DFT results

second transition state in the aqueous cleavage of the Ga-O bond of [Ga(OH)3-OSi(OH)3]⁻ (a cluster model of a silicate of Ga) by HF with H3O⁺, 3 further explicit waters, etchant at 1 mol/L, its parts already together, a path on which the metal first binds the new group; at this point: H transfer by B3LYP-D4/C-PCM => length of the Ga–O bond to the leaving group 1.988 Å, magnitude of the imaginary vibrational frequency 593 cm^-1
TS2 for Ga–O cleavage in Ga(OH)₂(H₂O)-OGa(OH)₂(H₂O) (Ga₂O₃ cluster model) by Cl⁻ in water, 3 further explicit waters, etchant at 1 mol/L, a path on which the metal first binds the new group; at this point: Ga-O breaks by B3LYP-D4/C-PCM => length of the Ga–O bond to the leaving group 2.646 Å, magnitude of the imaginary vibrational frequency 90 cm^-1
second transition state (TS2) in the mechanism by which H₃PO₄ cleaves the Ga–O bond of Ga(OH)₂(H₂O)-OGa(OH)₂(H₂O) (a cluster representing Ga₂O₃) in water, 3 further explicit waters, etchant at 1 mol/L, a path on which the metal first binds the new group; at this point: Ga-O breaks by B3LYP-D4/C-PCM => length of the Ga–O bond to the leaving group 3.084 Å, magnitude of the imaginary vibrational frequency 44 cm^-1
third transition state in the aqueous cleavage of the Ga-O bond of [Ga(OH)3-OSi(OH)3]⁻ (a cluster model of a silicate of Ga) by HF2⁻, 3 further explicit waters, etchant at 1 mol/L, a path on which the metal first binds the new group; at this point: Ga-O breaks by B3LYP-D4/C-PCM (remark: continuum solvation is poor at so high a charge) => length of the Ga–O bond to the leaving group 2.958 Å, magnitude of the imaginary vibrational frequency 67 cm^-1
second transition state in the aqueous cleavage of the Ga-O bond of Ga(OH)2(H2O)-OZn(OH)(H2O)2 (a cluster model of an oxide of In, Ga, Zn or Sn, such as IGZO or ITO) by HCl, 3 further explicit waters, etchant at 1 mol/L, its parts already together, a path on which the metal first binds the new group; at this point: Ga-O breaks by B3LYP-D4/C-PCM => length of the Ga–O bond to the leaving group 2.868 Å, magnitude of the imaginary vibrational frequency 84 cm^-1
second transition state in the aqueous cleavage of the Ga-O bond of Ga(OH)2(H2O)-OSn(OH)3 (a cluster model of an oxide of In, Ga, Zn or Sn, such as IGZO or ITO) by HF2⁻, 3 further explicit waters, etchant at 1 mol/L, a path on which the metal first binds the new group; at this point: Ga-O breaks by B3LYP-D4/C-PCM => length of the Ga–O bond to the leaving group 2.737 Å, magnitude of the imaginary vibrational frequency 52 cm^-1
gaseous Ga(OiPr) by PBE0-D3(BJ) => Ga-O bond distance, center to ligand 1.789 Å, intrinsic atomic orbital charge on the central Ga 0.41 e, net Bader charge on the Ga center 0.68 e
the intermediate in the aqueous cleavage of the Ga-O bond of [Ga(OH)3-OSi(OH)3]⁻ (a cluster model of a silicate of Ga) by HCl, 3 further explicit waters, etchant at 1 mol/L, its parts already together, a path on which the metal first binds the new group; at this point: with the bond whole and a new group other than water on the metal by B3LYP-D4/C-PCM => length of the Ga–O bond to the leaving group 1.837 Å, Ga–Cl bond distance (new bond) 2.233 Å, ∠(new bond, bond to LG) 108 deg
the first intermediate in the aqueous cleavage of the Ga-O bond of Ga(OH)2(H2O)-OGa(OH)2(H2O) (a cluster model of Ga2O3) by HF2⁻ with NH4⁺, 3 further explicit waters, etchant at 1 mol/L, its parts already together, a path on which the metal first binds the new group; at this point: with the bond whole and a new group other than water on the metal by B3LYP-D4/C-PCM => length of the Ga–O bond to the leaving group 1.898 Å, Ga–F bond distance (new bond) 1.825 Å, ∠(new bond, bond to LG) 106 deg
second transition state in the aqueous cleavage of the Ga-O bond of [Ga(OH)3-OSi(OH)3]⁻ (a cluster model of a silicate of Ga) by H2O2 (keeping its O-O bond), 3 further explicit waters, etchant at 1 mol/L, a path on which the metal first binds the new group; at this point: 2 H transfers by B3LYP-D4/C-PCM => length of the Ga–O bond to the leaving group 2.061 Å, magnitude of the imaginary vibrational frequency 922 cm^-1
the third intermediate in the aqueous cleavage of the Ga-O bond of Ga(OH)2(H2O)-OSi(OH)3 (a cluster model of a silicate of Ga) by HF2⁻, 3 further explicit waters, etchant at 1 mol/L, a path on which the metal first binds the new group; at this point: with the bond whole and a new group other than water on the metal by B3LYP-D4/C-PCM => length of the Ga–O bond to the leaving group 2.175 Å
transition state in the aqueous cleavage of the Ga-O bond of Ga(OH)2(H2O)-OGa(OH)2(H2O) (a cluster model of Ga2O3) by water, 3 further explicit waters, in pure water, hydrolysis; at this point: Ga-O breaks by B3LYP-D4/C-PCM => length of the Ga–O bond to the leaving group 2.584 Å, magnitude of the imaginary vibrational frequency 131 cm^-1
reaction intermediate for cleavage of the Ga–O bond in Ga(OH)₂(H₂O)-OGa(OH)₂(H₂O) (Ga₂O₃ cluster model) by HCl in aqueous solution, 3 further explicit waters, etchant at 1 mol/L, its parts already together, a path on which the metal first binds the new group; at this point: with the bond whole and a new group other than water on the metal by B3LYP-D4/C-PCM => length of the Ga–O bond to the leaving group 1.900 Å, Ga–Cl bond distance (new bond) 2.212 Å, ∠(new bond, bond to LG) 109 deg